Computed values

r2SCAN on HSE06 geometries run on wurtzite gallium nitride, Mn–O defect pair (Mn_Ga–O_N), charge +1, spin 2, about Cs symmetry, nucleus: N with 1 Mn at 1.93 Å and 3 Ga at 1.97 to 1.98 Å, 1.93 Å from the atom with the most spin finished: e²Qq/h (¹⁴N) = 0.91 MHz, local spin population from Voronoi analysis = -0.047 electrons
r2SCAN on HSE06 geometries run on wurtzite aluminum nitride, Os-for-Al substitution, charge +3, spin 1, about C3v symmetry, nucleus: N with 4 Al at 1.87 to 1.98 Å, 2.91 Å from the atom with the most spin finished: e²Qq/h (¹⁴N) = 0.68 MHz, local spin population from Voronoi analysis = -0.008 electrons
r2SCAN on HSE06 geometries run on c-boron nitride, C–Mg defect pair (C_N–Mg_B), charge -1, spin 1/2, about C3v symmetry, nucleus: N with 4 B at 1.54 to 1.58 Å, 2.33 Å from the atom with the most spin, mean of 3 alike finished: e²Qq/h (¹⁴N) = -0.21 MHz, local spin population from Voronoi analysis = 0.054 electrons
r2SCAN on HSE06 geometries run on β-silicon nitride, Ag-for-Si substitution, charge 0, spin 3/2, about Cs symmetry, nucleus: N with 2 Si at 1.73 Å and 1 Ag at 1.97 Å, with the most spin finished: e²Qq/h (¹⁴N) = -0.96 MHz, local spin population from Voronoi analysis = 0.702 electrons